Computed values

formula, case, functional, remark, "BE of occupied level 6 (levels counted from the highest, degeneracies grouped) [eV]", "BE of occupied level 7 (levels counted from the highest, degeneracies grouped) [eV]"
gaseous NH2OH, name: hydroxylamine, G0W0@ωB97X-D3(BJ)//ωB97X-D3(BJ), not checked against measurements, 26.4, 33.2